Calculated properties

Compound; Space group; Case; Functional; Remark; Result
wurtzite GaN; P63mc; complex formed by manganese at the gallium position and phosphorus at the nitrogen position, charge 0, C3v symmetry, local vibrational mode: the 2nd highest of 2, 2-fold degenerate, in a phonon gap; RPBE at r2SCAN's lattice; its lab check passed, but had no case like this; mode frequency (harmonic) 435 cm^-1
a-HfO2 with 6.7 surface OH sites per nm²; -; band of the Hf-O stretch of OH bonded to Hf (2 modes per cell), 1.2 nm² per periodic cell; r2SCAN+rVV10; "such values missed their lab check in r2SCAN+rVV10; one small patch, and a learned potential made the glass"; intensity-weighted mean harmonic frequency 566 cm^-1
quartz-type GeO2; -; complex formed by yttrium at the germanium position and interstitial hydrogen, charge 0, C1 symmetry, local vibrational mode: the 3rd highest of 4, mostly of atoms other than the defect's H, in a phonon gap; r²SCAN; its lab check passed, but had no case like this; "mode frequency (harmonic) 672 cm^-1; vibrational wavenumber in the harmonic approximation using a cell with 72 sites and a single k point 681 cm^-1; harmonic LVM frequency ω after D-for-H substitution at the defect 650 cm^-1; harmonic frequency ω with an O atom 0.98 Å away from the defect's H labeled as ¹⁸O instead of ¹⁶O 645 cm^-1"
bare Cu(111) surface; -; "band of the bend of CH bonded to two C and Cu (mixed with the bend of CH bonded to two C and Ru; the 6th highest in wavenumber of 8 such; one mode per cell) at the reacting site after the step RuCp2 → Ru(C5H5)* + C5H5*, 0.9 nm² per periodic cell"; rev-vdW-DF2; "such values missed their lab check in r2SCAN+rVV10; the product may have lower forms"; harmonic normal-mode frequency 787 cm^-1
β-Si3N4(10-10) with 4.5 NH2 and 4.5 NH per nm²; -; "band of the Si-N stretch of NH2 bonded to Si (mixed with the motion of the slab's own bonds; 6 modes per cell) at the reacting site before the step N-H* + HfCl4 → N-HfCl3* + HCl, 1.3 nm² cell"; r2SCAN+rVV10; such values missed their lab check in r2SCAN+rVV10; "intensity-weighted mean harmonic frequency 863 cm^-1; harmonic vibrational frequency upon H-to-D isotopic substitution 832 cm^-1"
hydroxylated α-Al2O3(0001) with a bridging OH density of 15.3 nm⁻²; -; "band of the bend of OH bonded to two Al and Hf (the lower in wavenumber of 2 such; one mode per cell) at the reacting site after the step O-H* + O-Hf(OH)3* → (O)2Hf(OH)2* + H2O (earlier: HfCl4 binds at O-H and loses Cl as HCl, then H2O replaces the grafted group's Cl with OH, releasing HCl (three times)), 1.4 nm² per periodic cell"; r2SCAN+rVV10; "such values missed their lab check in r2SCAN+rVV10; the product may have lower forms"; harmonic normal-mode frequency 882 cm^-1
α-cristobalite SiO2(101) surface with 4.9 single silanol groups per nm²; -; band of the bend of OH bonded to Hf and In (one mode per cell) at the reacting site after the step Hf-O-H* + InMe3 → Hf-O-InMe2* + CH4 (earlier: HfCl4 binds at O-H and loses Cl as HCl, then H2O replaces the grafted group's Cl with OH, releasing HCl (three times)), 1.6 nm² per periodic cell; r2SCAN+rVV10; "such values missed their lab check in r2SCAN+rVV10; the product may have lower forms"; "harmonic normal-mode frequency 644 cm^-1; harmonic vibrational frequency upon H-to-D isotopic substitution 478 cm^-1"
bare Rh(111) surface; -; band of the symmetric Mo-O stretch of O bonded to Mo and Rh (one mode per cell) at the reacting site after the step MoO2Cl2 → MoO2Cl* + Cl*, 1.0 nm² per periodic cell; rev-vdW-DF2; "such values missed their lab check in r2SCAN+rVV10; the product may have lower forms"; harmonic normal-mode frequency 799 cm^-1
otherwise H-covered Si(110); -; band of the bend of SiH bonded to Ge and two Si (2 modes per cell) beside the reacting site before the step Si2H6(g) → Si2H5* + H* (at two bonded surface atoms (bare Ge and bare Ge)), 1.3 nm² cell; r2SCAN+rVV10; -; "intensity-weighted mean harmonic frequency 620 cm^-1; harmonic vibrational frequency upon H-to-D isotopic substitution 459 cm^-1"
cubic GaAs; -; complex formed by a gallium-on-arsenic antisite and nitrogen at the arsenic position, charge 0, Cs symmetry, local vibrational mode: the 2nd highest of 3; RPBE at r2SCAN's lattice; "the ground state's spin is unsure; another spin is lower in r2SCAN"; vibrational wavenumber in the harmonic approximation using a cell with 64 sites and a single k point 444 cm^-1
bare Mo(110); -; "band of the bend of NH bonded to two Mo and N (the higher in wavenumber of 2 such; one mode per cell) at the reacting site after the step N2H4 → NHNH2* + H* (N2H4 dissociates at a bond to H), 1.1 nm² cell"; rev-vdW-DF2; "such values missed their lab check in r2SCAN+rVV10; the product may have lower forms"; harmonic normal-mode frequency 1294 cm^-1
MgO(111) with a bridging OH density of 13.1 nm⁻²; -; gain peak (mostly the symmetric C-H stretch of CH3 bonded to N) in the infrared difference spectrum (after less before, reacting groups only, field normal to the surface, 20 cm-1 line width) of the step O-H* + Hf(NMe2)4 → O-Hf(NMe2)3* + HNMe2, 0.9 nm² per periodic cell; r2SCAN+rVV10; "such values missed their lab check in r2SCAN+rVV10; the product may have lower forms"; harmonic normal-mode frequency 2909 cm^-1
bare Ru(0001) surface; -; "band of the torsion of CH3 bonded to three Ru (mixed with the rock of CH3 bonded to three Ru; one mode per cell) at the reacting site after the step SiMe3* → SiMe2* + Me* (earlier: SiMe3(NMe2) dissociates at its bond to NMe2), 1.0 nm² per periodic cell"; rev-vdW-DF2; "such values missed their lab check in r2SCAN+rVV10; the product may have lower forms"; harmonic normal-mode frequency 467 cm^-1
cubic BAs; F-43m; complex formed by an arsenic-on-boron antisite and interstitial hydrogen, charge +1, C3v symmetry, local vibrational mode: the highest of 2, mainly a stretch of As-H; r²SCAN; the cell may be too small; "mode frequency (harmonic) 2061 cm^-1; vibrational wavenumber in the harmonic approximation using a cell with 64 sites and a single k point 2055 cm^-1; harmonic LVM frequency ω after D-for-H substitution at the defect 1464 cm^-1"
bare Ir(111) surface; -; "band of the rock of CH2 bonded to C and Ir (mixed with the rock of CH3 bonded to C; one mode per cell) at the reacting site after the step ZnEt2 → ZnEt* + Et*, 1.0 nm² per periodic cell"; rev-vdW-DF2; "such values missed their lab check in r2SCAN+rVV10; the product may have lower forms"; harmonic normal-mode frequency 647 cm^-1
a-InGaZnO4 with 6.9 surface OH sites per nm²; -; band of the bend of OH bonded to Ga and In (one mode per cell) at the reacting site after the step O-H* + Si2Cl6 → O-Si(SiCl3)Cl2* + HCl (SiCl3 = trichlorosilyl), 1.2 nm² per periodic cell; rev-vdW-DF2; "such values missed their lab check in r2SCAN+rVV10; one small patch, and a learned potential made the glass; the product may have lower forms"; harmonic normal-mode frequency 959 cm^-1
NH2/H-terminated AlN(10-10) (one NH2 on each surface Al, one H on each surface N); -; "band of the symmetric Si-C stretch of CH3 bonded to Si (mixed with the Al-N stretch of NH bonded to Al and Si; Si-N stretch of NH bonded to Al and Si; the lower in wavenumber of 2 such; one mode per cell) at the reacting site after the step N-H* + SiMe3(NMe2) → N-SiMe3* + HNMe2, 0.9 nm² per periodic cell"; GGA-PBEsol; "the product may have lower forms; less sure, as it couples to atoms that were held"; harmonic normal-mode frequency 535 cm^-1
4H-SiC; P63mc; complex formed by magnesium at the silicon position and scandium at the silicon position, 4H polytype, charge -1, Cs symmetry, local vibrational mode: the highest of 3, mostly of atoms other than the defect's Mg, in a phonon gap; r²SCAN; "its lab check passed, but had no case like this; the ground state's spin is unsure"; "mode frequency (harmonic) 710 cm^-1; harmonic mode frequency ω (defect Mg as ²⁶Mg instead of ²⁴Mg) 709 cm^-1"
hexagonal La2O3; P-3m1; complex formed by interstitial hydrogen and interstitial hydrogen, charge 0, C2h symmetry, local vibrational mode: the 2nd highest of 4, mainly a rattling of the whole H2 molecule; HSE06 at r2SCAN's lattice; -; mode frequency (harmonic) 793 cm^-1
diamond-cubic Ge; Fd-3m; complex formed by substitutional aluminum and substitutional nitrogen, at the measured lattice, charge 0, C3v symmetry, local vibrational mode: the 3rd highest of 4, shared by the defect's N and Al, 2-fold degenerate; RPBE; -; vibrational wavenumber in the harmonic approximation using a cell with 64 sites and a single k point 335 cm^-1
rhombohedral LaAlO3; -; complex formed by magnesium at the aluminum position and nitrogen at the oxygen position, charge +4, C1 symmetry, local vibrational mode: the 2nd highest of 4 found about its light atoms, mainly a stretch of O-N; HSE06 at r2SCAN's lattice; its lab check passed, but had no case like this; mode frequency (harmonic) 1340 cm^-1
beta-Ga2O3; -; complex formed by magnesium at the gallium position and nitrogen at the oxygen position, charge +3, at a 6-fold site of Ga and a 3-fold site of O, C1 symmetry, local vibrational mode: the highest of 2; HSE06 at r2SCAN's lattice; its lab check passed, but had no case like this; mode frequency (harmonic) 1182 cm^-1
ZnTe; F-43m; complex formed by phosphorus at the tellurium position and interstitial hydrogen, charge 0, C3v symmetry, local vibrational mode: the highest of 7 found about its light atoms, mainly a stretch of P-H; HSE06 at r2SCAN's lattice; the defect has a further local mode, which wasn't calculated; vibrational wavenumber in the harmonic approximation using a cell with 64 sites and a single k point 2318 cm^-1
(-111) facet of monoclinic ZrO2 hydroxylated to 4.5 bridging OH sites per nm²; -; "band of the bend of OH bonded to Hf and two Zr (the lower in wavenumber of 2 such; one mode per cell) at the reacting site before the step O-H* + O-HfCl3* → (O)2HfCl2* + HCl (earlier: HfCl4 binds at O-H and loses Cl as HCl), 1.3 nm² per periodic cell"; r2SCAN+rVV10; such values missed their lab check in r2SCAN+rVV10; "harmonic normal-mode frequency 651 cm^-1; harmonic vibrational frequency upon H-to-D isotopic substitution 495 cm^-1"